{"compound": "Zr8Al2C3N3", "space_group": "P-3m1", "method": "HSE06", "average DOS within approximately ±0.4 eV of the Fermi level [states/eV per atom]": 0.227}
{"compound": "AgPtPdIrO₆", "space_group": "R3, #146", "method": "r2SCAN", "C33 [GPa]": 186.2, "C44 [GPa]": 31.52, "IrPt₂AgO₆–IrPd₂AgO₆ mixing energy (R3 endmembers as reference) [meV/atom]": 15.11, "Hill-averaged Poisson ratio": 0.422, "polycrystalline longitudinal sound velocity [km s⁻¹]": 4.724, "polycrystalline shear wave velocity [km s⁻¹]": 1.730}
{"compound": "Rb4Al3In3", "space_group": "Imm2", "method": "HSE06", "average volume per atom [A^3/atom]": 35.6}
{"compound": "Pt3Au2Cu4", "space_group": "C2/m", "method": "EAM (force field)", "bulk modulus K [GPa]": 185}